| compound | symmetry | system | theory | remark | result |
|---|---|---|---|---|---|
| rock-salt HfN | Fm-3m | +1.5% biaxial strain in the (001) plane | MACE-MPA-0 (machine-learned potential) | - | E_strain 8.515 meV/atom; ⟨σ∥⟩ (tension positive) 7.531 GPa |
| MnFeB8 | P2/m, No. 10 | under uniaxial strain of -3% in the [001] direction | PET-OMat-S (machine-learned potential) | - | E_strain 15.88 meV/atom; stress along the uniaxial loading direction (positive for tension) -24.35 GPa |
| ordered Ge0.125Si0.875 | P-43m, No. 215 | -3.6% biaxial strain parallel to (001) | DFT-PBE | - | E_strain 29.25 meV/atom; ⟨σ∥⟩ (tension positive) -6.494 GPa |
| Fe4PtNi5 | P2/m, No. 10 | -4.5% biaxial strain parallel to (100) | SevenNet-0 (machine-learned potential) | - | E_strain 46.87 meV/atom; ⟨σ∥⟩ (tension positive) -14.29 GPa |
| Mn2Fe3Co3 | Pmm2, No. 25 | under uniaxial strain of +2.4% in the [100] direction | MACE-MPA-0 (machine-learned potential) | - | E_strain -1.671 meV/atom; stress along the uniaxial loading direction (positive for tension) -3.023 GPa |
| LaCu2InO4 | C2/m, No. 12 | -1% biaxial strain parallel to (001) | DFT-PBE | - | E_strain 1.494 meV/atom; ⟨σ∥⟩ (tension positive) -1.448 GPa |
| MnFeCo6 | P4/mmm, No. 123 | +1.2% biaxial strain parallel to (100) | PET-OMat-S (machine-learned potential) | - | E_strain 2.202 meV/atom; ⟨σ∥⟩ (tension positive) 1.763 GPa |
| GeSi2O6 | C222, No. 21 | -0.75% biaxial strain parallel to (001) | rigid-ion Morse (force field) | - | E_strain 0.687 meV/atom; ⟨σ∥⟩ (tension positive) -0.987 GPa |
| Sr2FeO3Cl | P4/nmm, No. 129 | ε = +3% along [110], all other strain components zero | PET-OMat-S (machine-learned potential) | - | E_strain 7.543 meV/atom; stress along the uniaxial loading direction (positive for tension) 4.768 GPa |
| CuAu-ordered Ga0.5Al0.5As | - | -0.5% biaxial strain parallel to (001) | GFN1-xTB (tight binding) | - | E_strain 0.300 meV/atom; ⟨σ∥⟩ (tension positive) -0.426 GPa |
| PdNi3Si4 | Pm | +1.5% biaxial strain in the (001) plane, other dimensions held | GFN1-xTB (tight binding) | doubtful: it relaxed to a cell whose proportions differ from the given one's by over 8% | E_strain 4.470 meV/atom; ⟨σ∥⟩ (tension positive) 3.194 GPa |
| MnFe2Al | R-3m, No. 166 | +2% biaxial strain parallel to (11-20) | SevenNet-l3i5+D3(BJ) (machine-learned potential) | - | E_strain 9.371 meV/atom; ⟨σ∥⟩ (tension positive) 6.451 GPa |
| Ga2Al2P3As | Cm, No. 8 | under uniaxial strain of +0.5% in the [001] direction | PET-OMAD-S (machine-learned potential) | - | E_strain 0.167 meV/atom; stress along the uniaxial loading direction (positive for tension) 0.531 GPa |
| In4Ga3P2As5 | R3m | +2.4% biaxial strain in the (0001) plane, other dimensions held | DFT-PBE | - | E_strain 11.37 meV/atom; ⟨σ∥⟩ (tension positive) 2.805 GPa |
| Fe2CoNi | Pmm2, No. 25 | applied [001]–[010] shear of +2.4% | EAM (force field) | - | E_strain 0.162 meV/atom; τ 0.224 GPa |
| CdZnSSe | Pmm2, No. 25 | under uniaxial strain of +1.2% in the [010] direction | Stillinger-Weber (force field) | - | E_strain 1.053 meV/atom; stress along the uniaxial loading direction (positive for tension) 1.184 GPa |
| Mg2Cd2ZnHgTe6 | C2, No. 5 | -0.5% biaxial strain parallel to (100) | CHGNet 0.3.0 (machine-learned potential) | - | E_strain 0.087 meV/atom; ⟨σ∥⟩ (tension positive) -0.085 GPa |
| Fe2Co4InSi | R-3m, No. 166 | +1% biaxial strain parallel to (0001) | MACE-MPA-0 (machine-learned potential) | - | E_strain 2.782 meV/atom; ⟨σ∥⟩ (tension positive) 3.623 GPa |
| Ti2TaNbB8 | Pmmm, No. 47 | +3% biaxial strain parallel to (100) | PET-OMat-S (machine-learned potential) | - | E_strain 28.56 meV/atom; ⟨σ∥⟩ (tension positive) 16.12 GPa |
| GeSi3O8 | Cmmm | +1.6% biaxial strain in the (001) plane, other dimensions held | PET-OMAD-S (machine-learned potential) | - | E_strain 6.849 meV/atom; ⟨σ∥⟩ (tension positive) 8.026 GPa |
| Ba2ZrTiO6 | P4/mmm, No. 123 | +3% (110) biaxial strain, out-of-plane dimension fixed | rigid-ion Morse (force field) | - | E_strain 27.16 meV/atom; ⟨σ∥⟩ (tension positive) 9.633 GPa |
| ordered Zr0.25Ti0.75O2 | Cm, No. 8 | -1% biaxial strain parallel to (100) | GFN1-xTB (tight binding) | - | E_strain 1.500 meV/atom; ⟨σ∥⟩ (tension positive) -2.139 GPa |
| Sn4S3Se2Te3 | Pm, No. 6 | ε = -3.6% along [010], all other strain components zero | vdW-DF2 | doubtful: it includes the strain energy of another functional's geometry | E_strain 60.70 meV/atom |
| Hf2ZrTiN4 | R3m, No. 160 | under uniaxial strain of +1% in the [11-20] direction | SevenNet-0 (machine-learned potential) | - | E_strain 0.791 meV/atom; stress along the uniaxial loading direction (positive for tension) 2.277 GPa |